Calculations on C16H6F4N2O2 [P2_1/c, #14] (at a pressure of 6 GPa) with rVV10 (remark: without LO-TO splitting) yield a highest optical phonon frequency at Γ of 3305 cm^-1.